{"compound": "intermetallic ZrAgAl₂", "space_group": "#123", "method": "r²SCAN", "ΔE_f [eV atom⁻¹]": -0.39}
{"compound": "intermetallic Ru₂IrAg", "space_group": "#47", "method": "r²SCAN", "N(E) within ~0.2 eV of E_F [states/eV per atom]": 1.085, "Fermi velocity averaged over the Fermi surface [10⁵ m/s]": 3.592, "direction-averaged ω_p [eV]": 6.054, "orientationally averaged ρλ figure of merit [10⁻¹⁶ Ω m²]": 6.651}
{"compound": "manganese gallium nitride (Mn₃GaN)", "space_group": "#123", "method": "optB88-vdW", "remark": "not the ground state", "net magnetic moment μ [μB per atom]": 0.00}
{"compound": "Mo2Cr3Fe", "space_group": "R-3m", "system": "at 4 GPa", "method": "LDA", "N(E) within ~0.2 eV of E_F [states/eV per atom]": 1.392}
{"compound": "aluminium monoxycarbide (Al₂CO)", "space_group": "#122", "method": "GGA-PBEsol", "static relative permittivity": 11.5}
{"compound": "potassium aurate(III) (KAuO₂)", "space_group": "#63", "system": "under biaxial strain of -1.5% in the (001) plane", "method": "r²SCAN", "strain energy [meV/atom]": 1.923, "mean in-plane normal stress in the tension-positive convention [GPa]": -1.110}
{"compound": "intermetallic MoCu", "space_group": "#38", "method": "HSE", "N(E) within ~0.2 eV of E_F [states/eV per atom]": 0.432}
{"compound": "intermetallic RhAl₅", "space_group": "#140", "method": "PET-MAD-S 1.6 (machine-learned potential)", "ΔE_f [eV atom⁻¹]": -0.48}
{"compound": "BaSrAg₂P₂ (barium strontium silver phosphide)", "space_group": "#164", "system": "under biaxial strain of -2.4% in the (0001) plane", "method": "PBEsol+SOC", "remark": "without LO-TO splitting", "top zone-centre optical mode [cm⁻¹]": 274}
{"compound": "ZnCdMg₂Se₂S₂", "space_group": "#5", "method": "r²SCAN", "a-axis lattice constant [angstrom]": 12.80, "b lattice parameter [angstrom]": 5.809, "lattice parameter c [angstrom]": 5.805, "density ρ [g/cc]": 3.857, "avg. NN distance r_NN [angstrom]": 2.429, "angle β between the conventional lattice vectors a and c [°]": 116.5}
{"compound": "Li3NbTe4", "space_group": "P-43m", "method": "PET-MAD-S 1.6 (machine-learned potential)", "bulk modulus B_0 [GPa]": 8}
{"compound": "Ga₄In₂NP₄As", "space_group": "#1", "system": "under biaxial strain of +1% in the (100) plane", "method": "GGA-PBEsol", "strain energy [meV/atom]": 1.850, "mean in-plane normal stress in the tension-positive convention [GPa]": 1.444}
{"compound": "Ba₂LaAgF₈ (barium lanthanum silver fluoride)", "space_group": "#139", "method": "PET-MAD-S 1.6 (machine-learned potential)", "G_Hill [GPa]": 21.10, "E_VRH [GPa]": 57.03, "stiffness matrix element C11 [GPa]": 89.41, "stiffness matrix element C12 [GPa]": 46.73, "stiffness matrix element C13 [GPa]": 49.86, "stiffness matrix element C33 [GPa]": 105.8}
{"compound": "intermetallic CaYPd₄Zn₂", "space_group": "#187", "method": "MACE-MPA-0 (machine-learned potential)", "bulk modulus B_0 [GPa]": 66}
{"compound": "NaLi₂Ag₃C₆ (sodium lithium silver carbide)", "space_group": "#155", "method": "GGA-PBEsol", "harmonic mean of the directional hole effective masses [m₀]": 1.334, "G_Hill [GPa]": 15.90, "E_VRH [GPa]": 41.62, "highest phonon frequency at q = 0 for the cell used in the calculation [cm⁻¹]": 1979, "formation energy referenced to the P6̄m2 phases of LiAgC₂ and NaAgC₂ [meV/atom]": 1.557, "Voigt-Reuss-Hill Poisson ratio ν_VRH": 0.309}
{"compound": "indium orthophosphate (InPO₄)", "space_group": "#141", "method": "HLE16", "remark": "doubtful", "harmonic mean of the directional hole effective masses [m₀]": 3.437}